Compound & Symmetry & System & Theory & Remark & Result \\
\hline
amorphous SiBCN with 8% H and one added Mg atom & - & q = 0 e, averaged over the simulation cells & r²SCAN & the glass is a bond-switching model & Bader charge of Mg (at the transition state of migration) 1.72 e; net spin moment (at the transition state of migration) 0 μB; distance from Mg to its nearest atom (at the transition state of migration) 1.96 Å; strain energy of the glass (at the transition state of migration) 2.93 eV \\
the gas-phase dissociative electron attachment e⁻ + CoOF → CoO⁻ + F & - & - & ωB97M-V//ωB97X-D3(BJ) & not checked against measurements; a ground state's spin is unsure & thermochemical threshold energy at 0 K 3.41 eV \\
isolated Mg⁰–Rb⁰ atom pair & - & collision: head-on, energy: CM frame, electronic state: lowest found & scalar-relativistic r²SCAN & not checked against measurements & distance of closest approach (at 1 eV) 2.716 Å; distance of closest approach (at 3 eV) 2.197 Å; distance of closest approach (at 10 eV) 1.696 Å; distance of closest approach (at 30 eV) 1.343 Å; distance of closest approach (at 100 eV) 0.984 Å; distance of closest approach (at 300 eV) 0.714 Å \\
InGaZnO$_4$ (amorphous, quench rate = 3 K/ps) & - & O atom (neighbours Ga at 1.87 Å (which has 4 O), Zn at 1.99 Å (4 O), In at 2.04 Å (5 O)), non-defective cell, melt-quench realization 2, spectrum broadened by 1 eV, photon energies calibrated using the experimental ZnO peak & r²SCAN with a full core hole & such values missed their lab check; a learned potential made the glass & onset of the O K-edge absorption (where the cross-section reaches 0.25 Mb) 531.64 eV; centroid of the O K-edge absorption (over 528 to 548 eV) 538.37 eV; peak energy of the O K-edge absorption (1st of 2 peaks) 534.9 eV; peak energy of the O K-edge absorption (2nd of 2 peaks) 544.8 eV \\
adsorbed CH$_2$ on amorphous SiO$_2$ at an OH coverage of 4.1 groups per nm² & - & intact molecule, surface coverage 0.69 nm^-2 & r²SCAN+rVV10 & one small patch, and a learned potential made the glass; the surface is metastable, as it has a lower form; at best metastable, as a reacted form is lower in r2SCAN+rVV10 & net Bader charge on the adsorbate 0.01 e; vacuum level shift on adsorption -0.07 eV; magnitude of the adsorbate's Hirshfeld spin moment 1.93 μB \\
Si$_3$Ge in the P-4m2 structure with 2.08% substitution of Si by Te (7.5×10²⁰ cm⁻³) & - & ordered alloy, periodic array of neutral dopants, site beside 2 Si and 2 Ge, at the undoped r2SCAN lattice, site symmetry mm2, no spin-orbit coupling & TASK on r²SCAN geometries & not checked against measurements; another form is close in energy, and other methods may prefer it & Fermi level above the conduction band edge (undoped host with as many electrons in rigid bands) 0.611 eV; density of states at the Fermi level (undoped host with as many electrons in rigid bands) 6.1e+21 per eV per cm³ \\
clean Pt(111) & - & one impact of a neutral 4 eV Xe atom, 45° off-normal incidence, aimed along a line 0.94 Å from one top-layer Pt atom and 1.90 Å from another, substrate temperature 0 K & r²SCAN molecular dynamics & not checked against measurements; one trajectory, not a mean & number of the slab's bonds left broken 0.00 \\
one Au atom on a perfect, vacancy-free 1T-PtSe$_2$ ML sheet (freestanding) & - & - & rev-vdW-DF2 on r²SCAN+rVV10 geometries & the same calculation in r2SCAN+rVV10 missed its lab check & binding energy (at its deepest site, against the free atom, positive if bound) 1.39 eV; energy relative to the free atom (at the transition state for passing through) 1.00 eV \\
amorphous Si3N4 with 4.3 NH2 and 4.3 NH per nm² & - & reaction [C2H3O2]* + Ti(NMe2)4 → NMe2* + [C2H3O2]Ti(NMe2)3 (Ti(NMe2)4 = tetrakis(dimethylamido)titanium) at a full inhibitor layer of acetic acid (bound by AcOH + NH2* → C2H3O2* + NH3; 4.3 per nm²), less one molecule per cell,, 1.16 nm² cell & r²SCAN+rVV10 & one patch of a glass that a learned potential made; the slab has a lower form & Bader charge of the reacting Si atom at the transition state 3.11 e; Bader charge of the reacting O atom at the transition state -1.42 e; Bader charge of the reacting Ti atom at the transition state 2.10 e; Bader charge of the reacting N atom at the transition state -1.18 e \\
gas-phase reaction Mo(C6H6)(CO)3 → Mo(C6H6)(CO)2 + CO & - & - & a collision-limit estimate on PBE0-D3(BJ) & not checked against measurements & log10 of an upper bound on the high-pressure rate constant in s⁻¹ (200 °C) -7.2; log10 of an upper bound on the high-pressure rate constant in s⁻¹ (300 °C) -2.8; log10 of an upper bound on the high-pressure rate constant in s⁻¹ (400 °C) 0.4 \\
4-layer stack of H-MoTe2 in AbA BcB CbC BcB stacking & - & atomic planes listed from the bottom, A/B/C for anions and a/b/c for cations & r²SCAN+rVV10 & - & spacing between the facing atomic planes of layers 1 and 2 (from the bottom) 3.569 Å; spacing between the facing atomic planes of layers 2 and 3 (from the bottom) 3.524 Å; spacing between the facing atomic planes of layers 3 and 4 (from the bottom) 3.529 Å \\
bare TiN(100) & - & tricarbonyl(trimethylenemethane)ruthenium adsorbed on a full inhibitor layer of aniline (bound by aniline → C6H6N* + ½ H2; 4.5 per nm²), 1.78 nm² cell & r²SCAN+rVV10 & its electronic state is in doubt & shortest distance from the molecule's C to an inhibitor's H 2.74 Å; height of the precursor's Ru above the undisturbed layer's top heavy atom 3.7 Å; net Bader charge of the adsorbed molecule -0.01 e \\
C$_2$H$_6$* → C$_2$H$_5$* + H* on the Si-terminated NiSi$_2$(111) surface & - & - & rev-vdW-DF2 & - & C-H distance in the transition state (breaking bond) 1.47 Å; magnitude of the transition state's imaginary frequency (rigid slab) 1253 cm-1; net Bader charge on the adsorbate in the transition state -0.32 e; zero-point correction to the forward barrier -0.15 eV \\
NiSc & Pm$\bar{3}$m & - & PBEsol & not checked against measurements & squared Drude plasma energy 41.9 eV² \\
gaseous WO2F & - & - & PBE0-D3(BJ) & - & W-F distance (centre to ligand) 1.859 Å; W-O distance (centre to ligand) 1.693 Å; intrinsic atomic orbital charge on the central W 1.68 e; Bader charge on the central W 2.46 e \\
wurtzite GaN & - & silicon at the nitrogen position, charge 0, spin 1/2, about C1 symmetry, nucleus: Ga with 4 N at 1.92 to 1.95 Å, 5.0 Å from the atom with the most spin & PBEsol on HSE06 geometries & - & quadrupole coupling eQVzz/h of ⁶⁹Ga -7.10 MHz; net spin on the atom (in its Voronoi cell) 0.007 electrons \\
mono-H-terminated Si(111), one H per top-layer Si & - & etch step (*Si)GeI3 + HCl(g) → *SiH + GeI3Cl(g) (HCl breaking the last Ge-Si back bond), 1.15 nm^2 surface supercell & r²SCAN+rVV10 & - & length of the new Si-H bond in the product 1.50 Å \\
clean W(110) & - & reaction Hacac → acac* + H* (by O-H scission; Hacac = acetylacetone (enol)), simulation cell cross-section 1.13 nm² & r²SCAN+rVV10 & not checked against measurements & reaction energy (from the separated reactants to the adsorbed products) -4.42 eV \\
parallel bilayer of boron phosphide on WS2 sliding from AbA Bc to AbA Ca stacking & - & stacking listed bottom to top, anions in uppercase, layers strained to a common in-plane lattice constant & LDA & not checked against measurements; only one of the two stackings is stable, so it can't switch & change in the electrostatic potential step (vacuum above minus below) -22.4 mV; switchable 2D polarization (half the magnitude of the change in the vertical dipole per area) 0.099 pC/m \\
monoclinic HfO2 & P21/c & N on O's site, charge -1, on the O site with 4 Hf at 2.14 to 2.25 Å & r²SCAN & such values missed their lab check, which had only other elements; the frozen core may make Hf's shifts 10 to 20% too large & initial-state Hf 4f binding-energy shift from the perfect crystal (mean over 2 atoms 2.1 Å from the defect's centre) -0.52 eV; initial-state Hf 4f binding-energy shift from the perfect crystal (one atom 2.2 Å from the defect's centre, the lower in value of 2 sorts there) -0.48 eV; initial-state Hf 4f binding-energy shift from the perfect crystal (one atom 2.2 Å from the defect's centre, the higher in value of 2 sorts there) -0.41 eV \\
bixbyite In$_2$O$_3$ & Ia$\bar{3}$ & aluminum at an interstitial site, net charge +3 e & HSE06 & - & distance from Al to O (the 2 nearest O) 1.73 Å; stretching force constant between Al and O (the 2 nearest O) 18.0 eV/Å²; distance from Al to O (the 3rd to 4th nearest O) 1.77 Å; stretching force constant between Al and O (the 3rd to 4th nearest O) 14.0 eV/Å²; distance from Al to In (the nearest In) 2.71 Å; stretching force constant between Al and In (the nearest In) 6.4 eV/Å² \\
bare TiN(100) surface versus an amorphous SiO$_2$ surface with 4.1 OH per nm² & - & initial uptake of W(CO)6 after the inhibitor (dimethylamino)trimethylsilane (100 Pa; a layer with a one-molecule gap in each cell wherever it stays), partial pressure of the precursor: 10 Pa & transition-state theory on r²SCAN+rVV10 (no better than guessing on published processes) & this method missed its lab check on sticking probabilities; first steps on ideal surfaces, not a film's selectivity; one patch of a glass that a learned potential made; the slab has a lower form; this approach missed its lab check on selectivity; uptake on SiO2 is rough & log10 of the uptake rate on TiN(100) over that on SiO2 (150 °C) 18.2 \\
gas-phase reaction GaMe2(SMe) → GaMe2 + SMe & - & - & a collision-limit estimate on ωB97M-V//PBE0-D3(BJ) & not checked against measurements & log10 of an upper bound on the high-pressure rate constant in s⁻¹ (200 °C) -19.7; log10 of an upper bound on the high-pressure rate constant in s⁻¹ (300 °C) -13.1; log10 of an upper bound on the high-pressure rate constant in s⁻¹ (400 °C) -8.4 \\
Si monovacancy near the interface between SiO$_2$ and Si(110) & - & 4.7 Å on the Si side of interface 1, site bonded to 4 Si atoms & HSE06 & one site in one model; one charge is only metastable; a nearby site is lower; a lower state of another sort isn't counted; this method missed its lab check & vertical level above valence band of Si (charge +2 to +1) -0.07 eV; relaxation energy after the vertical transition (charge +2 to +1) 0.17 eV; mass-weighted displacement ΔQ between the charge states (+2/+1) 4.8 amu^½ Å \\
Cu3Al & Pmmn & 0.2 at.% excess Cu, with the a axis shorter than b & RPBE + dilute-defect thermodynamics & the same calculation in r2SCAN missed its lab check on diffusion in compounds & effective activation energy at 300 °C of diffusion by the Al vacancy, formation plus migration (along a) 1.93 eV; effective activation energy at 300 °C of diffusion by the Cu vacancy, formation plus migration (along a) 1.68 eV; effective activation energy at 300 °C of diffusion by the Cu antisite-vacancy pair, formation plus migration (along a) 1.82 eV; effective activation energy at 300 °C of diffusion by the Cu interstitial, formation plus migration (along a) 2.84 eV \\
a-In–Ga–Zn–O with cation ratio In:Ga:Zn = 3:1:2 & - & Ga atom (bonded to 4 O; 3.48 Å from the defect) at an O vacancy holding two H (charge +2; as one H on metal and a hydroxyl; the missing O was bonded to 1 In, 1 Ga and 2 Zn; nearest metals Zn at 1.7 Å, Ga at 2.0 Å, Zn at 2.1 Å, In at 3.0 Å and Ga at 3.4 Å) & LAK on r²SCAN geometries & such values missed their lab check; a learned potential made the glass; includes a lasting rearrangement of the glass & quadrupole coupling C_Q of ⁷¹Ga 23.1 MHz \\
a free-standing (011) film of 8 cation layers cut from polar orthorhombic (Pca21) Hf0.5Zr0.5O2 & - & polar axis c, Hf and Zr in alternate planes, with 3 H2O taken up on each face and 1 × (H⁺ taken off on the positive face and H⁺ added on the negative face) per 37 Å² cell & r²SCAN+rVV10 & not checked against measurements; sensitive to the arrangement of H; the k-mesh can miss a band edge & electron affinity (from the bulk band edge, polarization's positive face) 1.95 eV; electron affinity (from the bulk band edge, polarization's negative face) 1.12 eV \\
RuBr(CO)$_4$ + Br⁻ channel of DEA to gaseous RuBr$_2$(CO)$_4$ & - & - & PBE0-D3(BJ)//ωB97X-D3(BJ) & not checked against measurements & thermochemical threshold energy at 0 K -0.65 eV \\
amorphous Ga$_2$O$_3$ & - & O atom (bonded to 3 Ga at 1.79 to 1.93 Å), defect-free, melt-quenched sample 2 & r²SCAN & such values missed their lab check; a learned potential made the glass & quadrupole coupling C_Q of ¹⁷O 4.39 MHz; field-gradient asymmetry η 0.72 \\
Br(ads) on tetragonal WSi$_2$(112), Si-terminated & - & - & detailed balance with unit sticking on optB88-vdW//rev-vdW-DF2 & the same calculation in rev-vdW-DF2 missed its lab check on binding energies & log10 of the desorption rate constant in s⁻¹ (200 °C) -20.7; log10 of the desorption rate constant in s⁻¹ (300 °C) -14.6; log10 of the desorption rate constant in s⁻¹ (400 °C) -10.4 \\
bare Al(111) & - & surface Al atom (bonded to 9 Al, and to Si of the adsorbate; 0.2 Å above the adsorbate-free surface's top heavy atom) beside reacted SiH2Cl2 (split into ClH2Si (on Al) and Cl (on Al)), coverage 0.91 per nm² & RPBE ΔSCF on r²SCAN+rVV10 geometries & its lab check passed, but had no case like this; other products may be lower & core-level Al 2p3/2 binding energy (from the Fermi level, calibrated to one measured line) 72.54 eV; core-level Al 2p3/2 binding-energy shift (relative to the substrate's own line) -0.10 eV \\
NHNH* → 2 NH* on Hf/N-terminated HfN(100) & - & - & optB88-vdW//rev-vdW-DF2 & the same calculation in rev-vdW-DF2 missed its lab check; the program warned about an electronic state & activation barrier from the adsorbed reactant 1.02 eV; energy of the transition state relative to the gas-phase reactant -2.20 eV \\